{"compound": "tungsten monocarbide", "space_group": "P-6m2", "system": "WC-type structure, in compression along [2-1-10], other stresses relaxed", "method": "RPBE", "true compressive stress at 12% compression [GPa]": 111.4, "true compressive stress at 14% compression [GPa]": 139.1, "true compressive stress at 16% compression [GPa]": 168.2, "true compressive stress at 18% compression [GPa]": 192.0, "true compressive stress at 20% compression [GPa]": 205.4}